- NiS in P42/m: r2SCAN shear modulus of elasticity 40 GPa, E 109 GPa
- cubic LiMnCu6 in Fm-3m: r2SCAN shear modulus of elasticity 50 GPa, E 133 GPa
- α-Li2IrO3 in C2/m: r2SCAN+rVV10 shear modulus of elasticity 70 GPa, E 180 GPa
- YCuPO in P4/nmm: r2SCAN shear modulus of elasticity 44 GPa, E 116 GPa
- orthorhombic VO in Pmmn: r2SCAN shear modulus of elasticity 99 GPa, E 252 GPa
- orthorhombic BeGaBO4 in I212121: r2SCAN shear modulus of elasticity 101 GPa, E 262 GPa
- cubic CoRu3Ga4 in Im-3m: r2SCAN shear modulus of elasticity 101 GPa, E 259 GPa
- KBa2P in R-3m: r2SCAN shear modulus of elasticity 4 GPa, E 10 GPa
- tetragonal MgHgCd2S4 in I-42m: r2SCAN shear modulus of elasticity 17 GPa, E 47 GPa
- tetragonal Li3B5O8(OH)2 in P41212: r2SCAN shear modulus of elasticity 39 GPa, E 101 GPa
- Hf16N15 in Im-3m: r2SCAN shear modulus of elasticity 166 GPa, E 412 GPa
- hexagonal W2OsN in P-6m2: r2SCAN shear modulus of elasticity 227 GPa, E 570 GPa
- ZnBe15O16 in P3m1: r2SCAN shear modulus of elasticity 145 GPa, E 357 GPa
- NaCl-type ThGe: r2SCAN shear modulus of elasticity 48 GPa, E 123 GPa
- Re3H in P-3m1: r2SCAN shear modulus of elasticity 201 GPa, E 510 GPa
- tetragonal V2WRe in P4/mmm: r2SCAN shear modulus of elasticity 122 GPa, E 319 GPa
- rhombohedral Ti2Ta2C3O in R-3m: r2SCAN shear modulus of elasticity 171 GPa, E 425 GPa
- tetragonal Pd2S in P42/nnm: r2SCAN shear modulus of elasticity 21 GPa, E 61 GPa
- monoclinic K2Ti3O7 in P21/m: r2SCAN+U shear modulus of elasticity 43 GPa, E 112 GPa
- monoclinic Te8S in C2: r2SCAN+rVV10 shear modulus of elasticity 14 GPa, E 35 GPa
- HgNb2O6 in Pbcn: r2SCAN shear modulus of elasticity 38 GPa, E 103 GPa
- tetragonal Cu2HgSnTe4 in I-42m: r2SCAN shear modulus of elasticity 21 GPa, E 54 GPa
- rhombohedral BaMo6O12 in R-3: r2SCAN shear modulus of elasticity 69 GPa, E 172 GPa
- CuBS2 in R3c: r2SCAN shear modulus of elasticity 16 GPa, E 43 GPa
- Sc6Ir2O in P21/c: r2SCAN shear modulus of elasticity 35 GPa, E 94 GPa
- monoclinic RuP4: r2SCAN shear modulus of elasticity 115 GPa, E 277 GPa
- cubic Pb4Al6O12Te in I-43m: r2SCAN shear modulus of elasticity 30 GPa, E 81 GPa
- monoclinic CdMn7In16O32 in Cm: r2SCAN+U shear modulus of elasticity 53 GPa, E 143 GPa
- trigonal Cu2ZnTiTe4 in P31: r2SCAN shear modulus of elasticity 21 GPa, E 51 GPa
- MnPdPt2O6 in P2/m: r2SCAN+U shear modulus of elasticity 74 GPa, E 198 GPa
- monoclinic W2P4TeSe3 in Pm: r2SCAN+rVV10 shear modulus of elasticity 28 GPa, E 67 GPa
- trigonal Mg4HfN4 in P-3m1: r2SCAN shear modulus of elasticity 51 GPa, E 135 GPa